DFT results

At the GGA-PBEsol level, the Ru-Ir compound RuIr in P-3m1 shows a formation energy of -0.02 eV atom⁻¹.
According to LDA, magnesium lead tin selenide (MgPbSnSe3) in P3m1 (remark: doubtful: it includes the strain energy of another functional's geometry) has a formation energy of -0.70 eV atom⁻¹.
At the r2SCAN+rVV10 level, zirconium tungsten carbide (ZrWC2) in P-6m2 shows a formation energy of -0.50 eV atom⁻¹.
According to LDA, hafnium tin selenide (HfSnSe4) in I-4 has a formation energy of -0.54 eV atom⁻¹.
At the PET-OMAD-S (machine-learned potential) level, the Ta-W-Mo compound TaW2Mo in Pmmm shows a formation energy of -0.09 eV atom⁻¹.
According to BLYP, Zr2CN in R3m has a formation energy of -1.07 eV atom⁻¹.
At the vdW-DF-cx level, hafnium tin titanium nitride (HfSnTiN3) in I4mm (remark: doubtful: it includes the strain energy of another functional's geometry) shows a formation energy of -1.19 eV atom⁻¹.
At the PET-OMAD-S (machine-learned potential) level, sodium lithium antimonide (Na3Li3Sb2) in P-6m2 shows a formation energy of -0.48 eV atom⁻¹.
At the LAK level, VWCP in R3m shows a formation energy of -0.24 eV atom⁻¹.
At the AM05 level, AuAg2Sn in P-6m2 (remark: doubtful: it includes the strain energy of another functional's geometry) shows a formation energy of 0.06 eV atom⁻¹.
At the LDA level, the Y-Pt-Sn compound YPt2Sn in Fm-3m shows a formation energy of -0.90 eV atom⁻¹.
At the PBE+D4 level, rubidium potassium magnesium fluoride (RbKMg2F6) in Fm-3m shows a formation energy of -3.26 eV atom⁻¹.